We ran r2SCAN on HSE06 geometries on the N vacancy in beta-Si3N4 (charge -2, spin 1/2, on the N site with 3 Si at a mean 1.74 Å, about Cs symmetry, nucleus: N with 3 Si at 1.71 to 1.81 Å, 3.79 Å from the atom with the most spin, mean of 2 alike) and found that its CQ(¹⁴N) is -2.35 MHz and its N↑ − N↓ in the atom's Voronoi cell is 0.014 electrons.